When the (1 1 0) surface plane of Ba2ThSe4 (space group Pbam, #55) is calculated with r2SCAN+rVV10, the ionization potential is 3.51 eV. We ran r²SCAN on the (0001) surface plane of rhombohedral holmium oxyfluoride (remark: 4f levels left out) and found that its ionization potential is 6.78 eV. We ran r²SCAN on the (0 0 1) surface plane of potassium triniobate (space group P2_1/c, #14) and found that its ionization potential is 7.08 eV. When the (0001) surface of Te4O9 (space group R-3) is calculated with r2SCAN+rVV10, the ionization potential is 6.93 eV. We ran r²SCAN on the (010) surface of AlSiCN (space group Pmc21) and found that its ionization potential is 5.77 eV. When the (1 0 0) surface plane of Ca3CdO4 (space group Pmmn, #59) is calculated with r²SCAN, the ionization potential is 4.50 eV. When the (1 0 3) surface plane of Sr2TeF2 (space group I4/mmm, #139) is calculated with r²SCAN, the ionization potential is 3.41 eV. When the (1 0 0) surface plane of MgBe2Te3 (space group Cmc2_1, #36) is calculated with r²SCAN, the ionization potential is 5.95 eV. We ran r2SCAN+U on the (01-12) surface plane of GaMoF6 (space group R-3, #148) and found that its ionization potential is 7.92 eV. When the (001) surface of KNaMg2Si4O10F2 (space group C2/m) is calculated with r²SCAN, the ionization potential is 6.11 eV. We ran r²SCAN on the (0 0 1) surface plane of Ruddlesden–Popper K2SrTa2O7 and found that its ionization potential is 4.19 eV. We ran r2SCAN+U on the (001) surface of BiMnInO5 (space group Pbam) and found that its ionization potential is 5.23 eV. When the (1 1 0) surface plane of Mg2CdSe3 (space group Cmc2_1, #36) is calculated with r2SCAN+rVV10, the ionization potential is 6.50 eV. We ran r²SCAN on the (1 0 -2) surface plane of Na2Zn2O3 (space group P2_1/c, #14) and found that its ionization potential is 3.82 eV. We ran r2SCAN+U on the (110) surface of MgMo2O4 (space group Fd-3m) and found that its ionization potential is 4.00 eV. We ran r2SCAN+rVV10 on the (1 1 0) surface plane of CsI2F (space group P4/mmm, #123) and found that its ionization potential is 5.49 eV. We ran r²SCAN on the (100) surface of MgP4 (space group P21/c) and found that its ionization potential is 4.20 eV. We ran r2SCAN+rVV10 on the (0 1 0) surface plane of wurtz-stannite Ag2CdSiS4 and found that its ionization potential is 5.69 eV. When the (001) surface of GdAuTe2 (space group P-421m) is calculated with r²SCAN, the ionization potential is 5.03 eV. We ran r²SCAN on the (0 0 1) surface plane of potassium dititanate (space group C2/m, #12) and found that its ionization potential is 5.31 eV. When the (110) surface of antiperovskite Ca3BiN (space group Pm-3m) is calculated with r²SCAN, the ionization potential is 1.99 eV. When the (130) surface of Mg3TeSe2 (space group Immm) is calculated with r2SCAN+rVV10, the ionization potential is 5.31 eV. We ran PBEsol on the (0001) surface plane of SrBi2Te4 (space group R-3m, #166) and found that its ionization potential is 5.65 eV. We ran r²SCAN on the (0001) surface plane of Li2TiN2 (space group P-3m1, #164) and found that its ionization potential is 2.07 eV.